Computed values

compound; case; method; remark; segregation energy at the most stable site, relative to a substitutional site in bulk WSi2 (negative = favorable segregation) [eV]
sulfur substituting for tungsten at the (211) twin boundary in C11b WSi2; area per solute atom of 0.85 nm²; RPBE; "not checked against measurements; the solute relaxes over 1 Å off that site"; -2.07